MnCoNi2 (Pmmm) (-0.8% uniaxial strain along [100]) was studied in GGA-PBEsol, where its atomic volume equals 10.6 Å3/atom. TaZrW₂ (P2/m) was studied in SevenNet-0 (machine-learned potential), where its atomic volume equals 18.1 Å3/atom. ordered Sn₀.₅Si₀.₅ (Pmma) was studied in GFN1-xTB (tight binding), where its atomic volume equals 26.9 Å3/atom. Within DFT-LDA, SbAlNP (P3m1) is found to have an atomic volume of 18.3 Å3/atom.